Computed values

Calculations on the (001) surface of SrGeO3 [P21/c] (ending in SrO over O) with r²SCAN yield a change in distance of the outermost O atoms from the slab midplane on relaxation of -0.07 angstrom and a change in distance of the outermost Sr atoms from the slab midplane on relaxation of -0.38 angstrom.
Calculations on Al7Cu2Y2La (01-12) [#166] (top layer CuAl2, then Y) with r²SCAN yield a change in distance of the outermost Cu atoms from the slab midplane on relaxation of -0.26 angstrom and a change in distance of the outermost Al atoms from the slab midplane on relaxation of -0.06 angstrom.
Calculations on ordered Hg0.5Cd0.5O (10-14) [#166] (top layer O, then HgCd) with r²SCAN yield a change in distance of the outermost O atoms from the slab midplane on relaxation of -0.20 angstrom.
With r²SCAN, we obtain for the (100) surface of CaIn [Pm-3m] (ending in half a plane of Ca over In) a change in distance of the outermost Ca atoms from the slab midplane on relaxation of 0.02 angstrom.
Calculations on TiSrO3 (11-20) [#167] (top layer 2 O, then O) with r²SCAN yield a change in distance of the outermost O atoms from the slab midplane on relaxation of -0.28 angstrom.
With r2SCAN+rVV10, we obtain for Nb2S9 (1-10) [#2] (top layer S, then S and 2 S) a change in distance of the outermost S atoms from the slab midplane on relaxation of 0.01 angstrom.
Calculations on a (010) slab of wadsleyite (Mg2SiO4) [#74] (top layer a half-occupied layer of Mg, then O) with r²SCAN yield a change in distance of the outermost Mg atoms from the slab midplane on relaxation of 0.25 angstrom.
With r²SCAN, we obtain for calcite-type AlBO3 (01-18) (top layer O, then AlBO) a change in distance of the outermost O atoms from the slab midplane on relaxation of 0.07 angstrom.
With r²SCAN, we obtain for PdNiSi (10-10) [#189] (top layer Pd, then Si) a change in distance of the outermost Pd atoms from the slab midplane on relaxation of -0.15 angstrom.
With r2SCAN+rVV10, we obtain for CuSeO4·5H2O (01-1) [#2] (top layer O (out of O2H), then H, OH, OH (out of O2H) and OH) a change in distance of the outermost O atoms from the slab midplane on relaxation of -0.13 angstrom.
With r²SCAN, we obtain for Zn12Pt7 (110) [#55] (top layer Zn, then Pt, a half-occupied layer of Zn, Pt, Zn, Pt, Zn, a half-occupied layer of Zn, PtZn2 and Zn) a change in distance of the outermost Zn atoms from the slab midplane on relaxation of -0.24 angstrom.
With r²SCAN, we obtain for ZrHf2C3 (10-10) [#164] (top layer C (out of HfC), then Hf (out of HfC) and ZrC) a change in distance of the outermost C atoms from the slab midplane on relaxation of -0.30 angstrom.